{"formula": "w-ZnO with 8.33% La and 4.17% compensating vacancies on the cation sublattice", "case": "stress-free, one quasi-random Zn42La4O48 cell, single domain", "xc": "DFT-r2SCAN", "remark": "not checked against measurements", "C11 [GPa]": 177, "C12 [GPa]": 106, "C13 [GPa]": 95, "C33 [GPa]": 197, "C44 [GPa]": 31}
{"formula": "ZnInGaO4 (indium gallium zinc oxide)", "sg": "R3m", "case": "chromium substituting for gallium, in the growth that favours it most, with chemical potentials relative to the elements of -1.77 eV for Cr and -0.8 eV for Ga", "xc": "r2SCAN with HSE06 band edges", "remark": "an unsure finite-size correction; not checked against measurements", "E_f(q = +3, E_F = E_VBM) [eV]": -1.84}
{"formula": "the Σ41 (540)[001] symmetric tilt grain boundary in bcc Mo", "xc": "DFT-PBEsol", "remark": "not checked against measurements", "separation energy [J m-2]": 5.17}
{"formula": "the gas-phase dissociation SnF4(PMe3) → SnF4 + PMe3", "xc": "PBE0-D3(BJ)//ωB97X-D3(BJ)", "remark": "not checked against measurements", "BDE(0 K) [eV]": 1.50}
{"formula": "gas-phase formation of MoH(O)2I and AlH2I from MoO2I2 and AlH3 via ligand exchange", "xc": "ωB97X-D3(BJ)", "Mo–H internuclear separation for the new bond in the first-listed product [Å]": 1.70, "Mo–H Mayer bond order in the first product (new bond)": 0.93, "Hirshfeld stockholder charge on the first product's molybdenum atom [e]": 0.79, "d(Al–I) of the new bond in the second product [Å]": 2.45, "Al–I Mayer bond order in the second product (new bond)": 1.20, "Hirshfeld atomic charge of Al in the second reaction product [e]": 0.46}
{"formula": "anatase TiO2 with 2 Bi for Ti and 1 O vacancy in 16 formula units", "case": "lowest arrangement found, stress-free", "xc": "DFT-PBEsol", "remark": "the same calculation in r2SCAN+rVV10 missed its lab check; the rutile cell can't hold a distortion that may lower it; the anatase cell is partly reconstructed; these methods wrongly put other TiO2 phases below rutile", "relative phase energy E − E(rutile) [meV per formula unit]": -60.1}
{"formula": "EtSH adsorbed on bare Si(100), with buckled dimers (p(2×2))", "case": "coverage 0.85 per nm², intact", "xc": "rev-vdW-DF2//r2SCAN+rVV10", "remark": "the same calculation in r2SCAN+rVV10 missed its lab check; at best metastable, as a reacted form is lower in r2SCAN+rVV10", "energy of adsorption, negative when adsorption is favorable [eV]": -1.29}
{"formula": "gas-phase conversion of ZnCl2 to Zn(HCOO)Cl via protonolysis by HCOOH with release of HCl", "xc": "PW6B95-D3(BJ)//ωB97X-D3(BJ)", "ΔH_r(T = 298 K) [kJ/mol]": 27.0}
{"formula": "clean C54-TiSi2(001) surface", "case": "reaction Hf(NMe2)4 → C8H23HfN4* + H* (by C-H scission; Hf(NMe2)4 = tetrakis(dimethylamido)hafnium) at a full inhibitor layer of trimethoxy(propyl)silane (bound by Si(nPr)(OMe)3 → SiC5H13O2* + CH3O*; 1.3 per nm²), 1.57 nm² cell, gas at 10 Pa", "xc": "transition-state theory on optB88-vdW//r2SCAN+rVV10", "remark": "not checked against measurements; an unconfirmed saddle; the slab has a lower form; with estimated vibrations", "Arrhenius activation energy of the surface reaction starting from the adsorbed state at 250 °C [eV]": 1.00, "decadic logarithm of the rate coefficient in s⁻¹ for reaction out of the adsorbed state at 250 °C": -1.5, "log10 of the reverse rate constant in s⁻¹ at 250 °C": 9.9, "log10 of the probability of reaction per gas-surface collision at 250 °C": -11.8}
{"formula": "Al2O3 (alumina)", "case": "struck Al lattice atom, corundum structure, bonded to 6 O, 190-atom cell at 0 K, kicked about 3° off [0001], 46° from pointing at a bonded neighbour, on a line that passes 0.1 Å from the Al atom 2.6 Å ahead, one trajectory after a recoil of 27.1 eV", "xc": "r2SCAN molecular dynamics", "remark": "an atom ends near the limit at which its site counts as vacant", "number of Al lattice sites left unoccupied": 0.00, "number of O lattice sites left unoccupied": 0.00}
{"formula": "monoanion [AlF4(H2O)2]⁻ in water solution", "case": "octahedral, singlet", "xc": "B3LYP-D4/C-PCM with no outer waters", "bond distance d(O–H) for the H with the most positive atomic charge [Å]": 0.971, "zero-point energy correction [kJ/mol]": 152.6, "co-ordination number of the aluminum centre": 6}
{"formula": "bare (-111) surface of monoclinic HfO2", "case": "C atom (bonded to 2 O, and to O and Hf of the surface) of intact adsorbed CO2, coverage 0.76 per nm²", "xc": "r2SCAN on r2SCAN+rVV10 geometries", "remark": "less sure, as electrons probably drifted into a level that the hole pulls down", "Bader charge on core-ionised C, counting the hole's positive charge [e]": 0.96, "extra electrons in the adsorbate's Bader volumes with the core hole relative to the ground state (overestimate of charge transfer)": 0.88}
{"formula": "a-In-Ga-O (cation ratio In:Ga = 2:1)", "case": "In atom (bonded to 6 O; 3.98 Å from the defect) at interstitial H (charge -1; as a hydroxyl; nearest metals Ga at 2.4 Å, In at 2.4 Å, Ga at 2.4 Å, In at 2.7 Å and Ga at 2.7 Å)", "xc": "HSE06 on r2SCAN geometries", "remark": "such values missed their lab check, which had only other elements; a learned potential made the glass; the structure isn't a minimum in HSE06; metals trap two of the electrons, and in HSE06 such forms are almost never as stable as charge +1", "¹¹⁵In quadrupolar coupling constant C_Q [MHz]": -90}
{"formula": "MoOS⁻ + S dissociation channel of electron attachment to an isolated MoOS2 molecule", "xc": "r2SCAN-D4//ωB97X-D3(BJ)", "remark": "not checked against measurements", "0 K thermochemical limit for the reaction [eV]": 2.07}
{"formula": "first transition state in the aqueous cleavage of the Si-Si bond of Si(SiH3)F2-SiH3 (a cluster model of silicon) by water (helped by F⁻)", "case": "3 further explicit waters, etchant at 1 mol/L, associative path; at this point: Si-O forms and 2 H transfers", "xc": "ωB97M-V/SMD//B3LYP-D4", "WBI of the Si–Si bond to the leaving group": 0.92, "intrinsic atomic orbital partial charge on the central silicon atom [e]": 1.16, "intrinsic atomic orbital (IAO) charge of the departing silicon [e]": 0.32, "Si-O Wiberg bond order (forming bond)": 0.41}
{"formula": "a free-standing (001) film of 6 cation layers cut from antipolar orthorhombic (Pbca) ZrO2", "case": "indexed on a 10.1 × 5.3 × 5.1 Å cell, with 2 H2O taken up on each face per 53 Å² cell", "xc": "r2SCAN on r2SCAN+rVV10 geometries", "remark": "not checked against measurements", "E − E_ref (ref.: bulk monoclinic P21/c with isolated H2O at 0 K) [meV per cation]": 166.1, "bulk energy difference ΔE, parent phase minus monoclinic (P21/c) phase [meV per cation]": 39.8}